Calculated properties

| Formula | Symmetry | System | Method | Remark | Result |
|---|---|---|---|---|---|
| Cu3Mn2Ni3 | P4mm | - | PET-OMat-S (machine-learned potential) | - | lowest zone-center optical phonon frequency (negative if imaginary) 138.5 cm-1 |
| CdS2Te2Zn3 | Amm2 | Ima2-ordered | Stillinger-Weber (force field) | - | cell volume per atom 25.3 A^3/atom |
| CHf2N2Ti | P3m1 | (11-20) in-plane biaxial strain of +1% | SevenNet-l3i5 (machine-learned potential) | - | cell volume per atom 11.5 A^3/atom |
| HfMo4Zr | F-43m | under 10 GPa pressure | DFT (PBEsol) | - | lowest zone-center optical phonon frequency (negative if imaginary) 149.2 cm-1 |
| HfNbCN | P2/m | - | r2SCAN meta-GGA | - | N(E) within ~0.4 eV of E_F 0.315 states/eV per atom; relative energy vs. R3m ordering 8.927 meV per atom |
| PdPt2 | P6_3/mmc | with the lattice vectors of PdNi2 | DFT (PBEsol) | - | calculated energy band gap 0.00 eV |
| C2Cu4F3N3 | P-62m | - | PBE+D3(BJ) | doubtful | cell length c 8.169 Å |
| SnPb4Si | P3m1 | - | r2SCAN meta-GGA | doubtful: it includes the strain energy of another functional's geometry | formation energy from the elements 0.28 eV per atom |